Zn–Os pair (neutral atoms, isolated), lowest-energy electronic solution found, head-on encounter, energy as E_CM; scalar-relativistic r2SCAN (remark: not checked against measurements; lacks spin-orbit coupling, which matters here); minimum interatomic separation R_min in a collision at 1 eV: 1.943 angstrom; minimum interatomic separation R_min in a collision at 3 eV: 1.823 angstrom; minimum interatomic separation R_min in a collision at 10 eV: 1.608 angstrom; minimum interatomic separation R_min in a collision at 30 eV: 1.372 angstrom; minimum interatomic separation R_min in a collision at 100 eV: 1.104 angstrom
aqueous conversion of [In(NO3)3(H2O)3] (octahedral, singlet, ligand bound by 3 O) to [In(NO3)3(H2O)2] (pentagonal bipyramidal, singlet, ligand bound by 5 O), balanced by liquid water; ligand, in any protonation state: nitrate; LC-ωPBE-D3(BJ)/SMD//B3LYP-D4 with no outer waters (remark: not checked against measurements); ΔG°(25 °C): -3.3 kJ/mol
post-reactive complex in the gas-phase abstraction reaction of TiBr4 with SiCl3 to give TiBr3 and SiBrCl3, calculated as a doublet; ωB97X-D3(BJ); r(Ti–Br) of the scissile bond: 2.62 angstrom; Mayer bond index of the Ti-Br bond that the reaction cleaves: 0.45; r(Si–Br) for the bond made in the reaction: 2.24 angstrom; Mayer bond order of the Si–Br bond formed in the reaction: 1.01
gas-phase dissociation Rh(MeCp)(cod)⁺ → Rh(MeCp) + cod⁺, cod: 1,5-cyclooctadiene; ωB97M-V//ωB97X-D3(BJ) (remark: not checked against measurements); ΔE_diss(0 K): 5.60 eV
a-Si3N4 with 4.3 NH2/nm² and 4.3 NH/nm², reaction N-H* + PCl3 → N-PCl2* + HCl, 1.16 nm² slab cell, gas phase at 10 Pa; transition-state theory on optB88-vdW//r2SCAN+rVV10 (remark: r2SCAN+rVV10 missed its lab check on sticking probabilities; its edge-sharing tetrahedra may be unusually reactive; one patch of a glass that a learned potential made; the slab has a lower form); decadic logarithm of the reaction probability per incident molecule at 250 °C: 0.0
AuAl2 (Fm-3m), N trapped at a vacancy of Al; r2SCAN+rVV10 on rescaled r2SCAN geometries (remark: not checked against measurements); common logarithm of the vacancy content per matrix atom that puts half of the N in N–vacancy complexes at 100 °C: -19.3; common logarithm of the vacancy content per matrix atom that puts half of the N in N–vacancy complexes at 400 °C: -10.7; common logarithm of the vacancy content per matrix atom that puts half of the N in N–vacancy complexes at 800 °C: -6.6
amorphous SiC:H dielectric whose H atomic fraction is 42% (represented by Si40C44H60), one CH4 molecule, static, min.-energy site, 1 cell, d(center–nearest atom) = 1.65 Å in pristine glass, min. contact d(H···H) = 1.92 Å; r2SCAN+rVV10 (remark: the glass is a bond-switching model); 7th largest harmonic wavenumber of the guest species with the host immobilized: 1330 cm-1; 8th largest harmonic wavenumber of the guest species with the host immobilized: 1330 cm-1; 9th largest harmonic wavenumber of the guest species with the host immobilized: 1320 cm-1; 10th largest harmonic wavenumber of the guest species with the host immobilized: 510 cm-1; 11th largest harmonic wavenumber of the guest species with the host immobilized: 340 cm-1; 12th largest harmonic wavenumber of the guest species with the host immobilized: 310 cm-1
gaseous RhCl(NH2), name: amidochlororhodium; B2GP-PLYP-D3(BJ)//ωB97X-D3(BJ) (remark: a ground state's spin is unsure); electronic energy of the quartet relative to the doublet: 0.04 eV
Al–S pair (neutral atoms, isolated), lowest-lying state found, rV(r)/(Z_1Z_2) in atomic units; scalar-relativistic r2SCAN (remark: not checked against measurements); φ(r = 0.125 Å): 0.441; φ(r = 0.15 Å): 0.388; φ(r = 0.2 Å): 0.302; φ(r = 0.25 Å): 0.237; φ(r = 0.3 Å): 0.191; φ(r = 0.35 Å): 0.159
clean RuAl(110) slab, C atom (in C5H5Mg; bonded to H, 2 C and Mg; one of 5 alike) of reacted MgCp2 (split into C5H5Mg (on Al and Ru) and C5H5 (on Ru)), θ = 1.00 nm⁻²; r2SCAN ΔSCF on r2SCAN+rVV10 geometries (remark: not checked against measurements; other products may be lower; a charge-transfer final state, so the main line may lie higher); core-level C 1s binding-energy shift (relative to C bonded to H, 2 C and Mg in gaseous MgCp2, after adding the adsorbate-free surface's work function): -0.97 eV; final-state (screening) part of the C 1s shift (relative to C bonded to H, 2 C and Mg in gaseous MgCp2, after adding the adsorbate-free surface's work function): -1.66 eV
gold, W_Au–Vac_Au pair, minimum-energy geometry along the jump path; r²SCAN (remark: the same calculation in PBEsol missed its lab check); relaxation volume: -8.7 Å3
amorphous In-Ga oxide (In:Ga = 1:2), O atom (bonded to 1 In and 3 Ga; to 1 In and 2 Ga without the defect; 2.38 Å from the defect) at an O vacancy holding one H (charge -1; as H on metal; the missing O was bonded to 4 Ga; nearest metals Ga at 1.7 Å, Ga at 2.0 Å, Ga at 2.2 Å, Ga at 2.2 Å and Ga at 3.3 Å); r²SCAN (remark: not checked against measurements; a learned potential made the glass; it may ionize in a larger cell; metals trap two of the electrons, and in HSE06 such forms are almost never as stable as charge +1; without the cell's charged background, about 0.2 eV higher per unit of positive charge; with the core hole its sign may differ); O 1s XPS binding energy shift (initial-state approximation) referenced to the mean of all O sites in the defect-free film: 0.35 eV; initial-state O 1s core-level shift (CLS) from the same atom's binding energy in the pristine structure: 0.32 eV
indium(III) antimonide (F-43m), Se_Sb at the (111) intrinsic stacking fault, charge state +1; r2SCAN (VASP); Bader charge on Se at the site closest to the fault plane: -0.8 e; distance from Se on the site closest to the fault plane to its nearest In neighbor: 2.823 angstrom; off-site shift Δr(Se) at the site closest to the fault: 0.01 angstrom; Bader charge of Se far from the fault: -0.8 e; shortest Se–In bond length far from the fault: 2.821 angstrom; Se off-site displacement (far from the fault plane): 0.00 angstrom
sapphire (aluminium oxide), point defect C_Al, C3-symmetric defect with net charge 0; PBEsol at r2SCAN's lattice; average distance between the defect C atom and 3 neighboring O atoms: 1.402 angstrom
interstitial tungsten atom inside an isolated WSe2 monolayer (2H polytype) with both in-plane lattice constants expanded by 2%; HSE06 (remark: the same atoms are lower as another defect; not checked against measurements); zero-charge defect formation energy, bcc tungsten metal reservoir: 4.29 eV; neutral-state formation energy at the W-rich chemical potential limit: 4.29 eV; neutral-state formation energy at the Se-rich chemical potential limit: 6.20 eV
H-transfer step from adsorbed CH3N(CH2)CH2O to the Cu(111) surface, CH3N(CH2)CH2O* → CH3N(CH2)CHO* + H*; rev-vdW-DF2; C-H bond length in the transition state (breaking bond): 1.58 angstrom; transition-state imaginary-mode wavenumber with immobile slab atoms, sign dropped: 786 cm-1; net Bader charge of the adsorbate at the transition state: -0.44 e; ZPE correction to the forward barrier: -0.17 eV
a-InGaZnO4 (low density, 5.24 g/cc), Zn atom (neighbours O at 1.88, 1.96 and 2.00 Å; nearest metal In at 3.02 Å; 2.09 Å from the defect) at an O vacancy (charge +1; the missing O was bonded to 1 In and 2 Zn; nearest metals Zn at 2.1 Å, Zn at 2.2 Å, In at 2.2 Å, Zn at 3.5 Å and In at 5.0 Å); LAK on r2SCAN geometries (remark: a learned potential made the glass; this form is never the stable one in HSE06); integrated s spin density within the atom's PAW sphere: 0.004 electrons; p spin population ρ_p inside the atom's PAW sphere: 0.007 electrons; d-orbital spin population in the atom's PAW sphere: 0.016 electrons
wurtzite AlN with Sc on 50% of the cation sites, with the dopants filling adjacent basal planes in turn, stress-free, Al24Sc24N48 cell, single domain; r2SCAN+rVV10; piezoelectric coefficient d33: 15.0 pm/V; piezoelectric coefficient d31: -6.3 pm/V; piezoelectric coefficient d15: -4.9 pm/V; substrate-clamped piezoelectric response d33,f along c: 7.68 pm/V
the reaction SiHCH2CHCH2* → CH2CHCH2* + SiH* on Co/Si-terminated CoSi(100); RPBE//rev-vdW-DF2; intrinsic activation energy of the surface step, from the adsorbed reactant: 1.11 eV
Pt substituting for one Al atom at a depth of 4.4 Å in Al/Ir-terminated IrAl(110); rev-vdW-DF2 (remark: this method missed its lab check on pure metals); substitutional formation energy E_form (Pt supplied by solid platinum, Al removed to solid aluminum): 3.43 eV
amorphous Ga2O3 (a-Ga2O3), Ga atom (bonded to 5 O; 3.31 Å from the defect) at interstitial H (charge +1; as a hydroxyl; nearest metals Ga at 2.5 Å, Ga at 2.6 Å, Ga at 2.6 Å, Ga at 3.2 Å and Ga at 3.3 Å); r²SCAN (remark: not checked against measurements; a learned potential made the glass; without the cell's charged background, about 0.2 eV higher per unit of positive charge; with the core hole its sign may differ); Ga 1s XPS binding energy shift (initial-state approximation) referenced to the mean of all Ga sites in the defect-free film: 0.01 eV; initial-state Ga 1s core-level shift (CLS) from the same atom's binding energy in the pristine structure: -0.01 eV
aluminium (Fm-3m), (111) intrinsic stacking fault, ε_xx = ε_yy = −2%, with x and y in the plane; LDA on r2SCAN geometries (remark: not checked against measurements); planar fault energy: 133 mJ/m²
beta-ZrF4 (-111), reaction Zr(py)* + pyridine(g) → Zr(py)2* (py = pyridine) at a top Zr atom (originally bonded to 6 F), periodic surface cell, 1.80 nm² in area; r2SCAN+rVV10 (remark: not checked against measurements; a state may be metastable); energy of reaction for ligand uptake: -1.11 eV
zinc blende GaN co-doped with 16.7% Zn and 8.33% Nb on the cation sites, relaxed lattice parameters and positions (zero stress), one Ga36Zn8Nb4N48 SQS, no configurational averaging; LDA (remark: not checked against measurements); energy relative to the wurtzite-type (B4) structure: 56.2 meV per formula unit